In the lab, unstrained SrTiO3 (Pm-3m) shows an electronic permittivity of 6.2 (from n squared) and a refractive index of 2.409 (single crystal, at 589 nm). At the PBE level, SrTiO3 in R3m (+2.25% biaxial strain in the (11-20) plane) (remark: doubtful: the cells may differ in a second way, such as a distortion that only some of them made, so their differences needn't come from the stated change) shows a lowest zone-centre optic mode frequency (negative when imaginary) of 90.72 cm^-1, a direction-averaged optical dielectric constant of 5.562 and a direction-averaged n(0) of 2.358.

At the Stillinger-Weber (force field) level, Hg5Se4Te in I-4m2 shows a lowest zone-centre optic mode frequency (negative when imaginary) of 33.04 cm^-1.

At the PBE+D3(BJ) level, beta-Sn₃N₄ in P6₃/m shows a lowest zone-centre optic mode frequency (negative when imaginary) of -92.83 cm^-1.

According to SevenNet-l3i5 (machine-learned potential), WRe in Cmmm has a lowest zone-centre optic mode frequency (negative when imaginary) of 57.99 cm^-1.